| formula | symmetry | system | theory | remark | result |
|---|---|---|---|---|---|
| silicon dicarbide | #164 | biaxially strained by +1% in the (0001) plane | PBEsol | - | E_strained − E_unstrained 2.458 meV/atom; average in-plane stress (tensile positive) 5.426 GPa |
| Ba2Sn | #62 | uniaxial [001] strain of +3% | MACE-MPA-0 (machine-learned potential) | - | E_strained − E_unstrained 2.765 meV/atom; uniaxial tensile stress (negative in compression) 0.669 GPa |
| Ge3Sn | #11 | biaxially strained by +0.8% in the (001) plane | GFN1-xTB (tight binding) | - | E_strained − E_unstrained 1.041 meV/atom; average in-plane stress (tensile positive) 0.800 GPa |
| RbW2O6 | #227 | biaxially strained by +0.8% in the (001) plane | LDA | - | E_strained − E_unstrained 1.073 meV/atom; average in-plane stress (tensile positive) 1.909 GPa |
| Mg2Zn2SSe3 | P3m1 | +0.5% biaxial strain in the (0001) plane | PET-MAD-S 1.6 (machine-learned potential) | - | E_strained − E_unstrained 0.393 meV/atom; average in-plane stress (tensile positive) 0.527 GPa |
| TaNbMo2S8 | #44 | biaxially strained by +2% in the (010) plane | rev-vdW-DF2 | - | E_strained − E_unstrained 12.03 meV/atom; average in-plane stress (tensile positive) 5.043 GPa |
| Cu3Al5 | Pm | +2% uniaxial strain along [100] | EAM (force field) | - | E_strained − E_unstrained 1.758 meV/atom; uniaxial tensile stress (negative in compression) 1.881 GPa |
| CdZnO2 | #156 | biaxially strained by +2% in the (0001) plane | PBE | - | E_strained − E_unstrained 4.643 meV/atom; average in-plane stress (tensile positive) 2.615 GPa |
| zinc-blende beryllium monosulfide | - | uniaxial [001] strain of -3% | PET-OMAD-S (machine-learned potential) | - | E_strained − E_unstrained 4.471 meV/atom; uniaxial tensile stress (negative in compression) -3.289 GPa |
| AuAgTe4 | #13 | biaxially strained by -3% in the (100) plane | PBEsol | doubtful | E_strained − E_unstrained 10.54 meV/atom |
| Ti2CN | Pmmn | +0.8% uniaxial strain along [100] | MACE-MPA-0 (machine-learned potential) | - | E_strained − E_unstrained 0.960 meV/atom; uniaxial tensile stress (negative in compression) 3.923 GPa |
| NbWMo3 | Fmm2 | +2% biaxial strain in the (001) plane | PBEsol | doubtful | E_strained − E_unstrained 15.53 meV/atom |